CaGaNO [Pca2$_1$, #29] by MACE-MPA-0 (machine-learned potential) (remark: without LO-TO splitting) → highest Γ-point phonon frequency 638 cm^-1